In experiments on unstrained KMnCl3 (β, Pnma), the ordered moment is 3.78 μB (for Mn, spiral magnetic structure).
Task: estimate the PBEsol+SOC result for KMnCl3 (Pm-3m) (-3% biaxial strain in the (111) plane).
Answer: highest spin magnetic moment among all atomic sites 4.303 Bohr magnetons and largest magnitude of the atomic orbital moment μ_L 0.004 Bohr magnetons

Task: estimate the GGA-PBEsol result for InGaB2N4 (P3m1, trigonal).
Answer: extinction coefficient at 193 nm 0.911

Task: estimate the GGA-PBEsol result for La2AlSi2 (Immm, orthorhombic) (keeping the Sc2AlSi2 lattice).
Answer: mean density of states in a window of roughly ±0.2 eV centred on E_F 0.567 states/eV per atom

Task: estimate the PET-OMAD-S (machine-learned potential) result for PdPtLiZn (I4/mmm, tetragonal).
Answer: B_0 130 GPa

Q: What does r²SCAN give for Zr5CdPb3 (P6_3/mcm, hexagonal) ((0001)-plane biaxial strain: +0.5%)?
A: The unit-cell edge length a is 8.923 Å, the unit-cell parameter c is 5.983 Å, the D_calc is 9.581 g/cc, the average nearest-neighbor distance is 2.973 Å, the min. Cd–1NN distance is 2.919 Å and the longest Cd–neighbour distance in the first coordination sphere is 2.992 Å.

Q: What does optB88-vdW give for IrGa4Al (I4/mcm) (-1.2% biaxial strain in the (001) plane) (remark: doubtful: the average over energy may be far from the value at the Fermi level itself, and can even change the other way)?
A: The mean density of states in a window of roughly ±0.4 eV centred on E_F is 0.375 states/eV per atom.

Q: What does r²SCAN give for SrMgIn2Ga2 (P-3m1)?
A: The E_f is -0.32 eV per atom.

Task: estimate the vdW-DF2 result for Cs2LiCrH6 (P-3m1, trigonal) (AFM, alternating (10-11) planes) (remark: doubtful: it includes the strain energy of another functional's geometry).
Answer: energy relative to the FM-initialized state 0.64 meV per Cr atom

Q: What does BEEF-vdW give for In4PbGe3Te4 (Pm, monoclinic) ((001)-plane biaxial strain: +2.25%) (remark: doubtful)?
A: The strain energy is 6.812 meV atom⁻¹.

Q: What does r²SCAN give for NaBeP (P63/mmc)?
A: The E_f is -0.59 eV per atom.

Task: estimate the GGA-PBEsol result for TiPtSi2 (Pmmm).
Answer: speed of sound (shear waves, polycrystal) 1.961 km/s and θ_D^el 275.1 K

Q: What does GGA-PBEsol give for Sc2MnC2 (C2/m, monoclinic)?
A: The E_f is -0.48 eV per atom.

Task: estimate the GGA-PBEsol result for HfZr2SiO8 (Pmmn, orthorhombic).
Answer: average volume per atom 11.3 A^3/atom

Q: What does DD-PBE0 give for SbO2IF8 (P21/c)?
A: The computed minimum vertical band gap is 7.567 eV.

Q: What does PET-OMat-S (machine-learned potential) give for NbCoNi2Al4 (P4/mmm, tetragonal) (remark: without LO-TO splitting)?
A: The highest Γ-point phonon frequency is 362 1/cm.

Task: estimate the HSE06 result for Ga2TeSe (Ima2) (+3% biaxial strain in the (001) plane).
Answer: unit-cell edge length a 6.660 Å, b lattice parameter 8.235 Å, unit-cell parameter c 7.857 Å, D_calc 5.334 g/cc, average nearest-neighbor distance 2.706 Å and min. Se–1NN distance 2.452 Å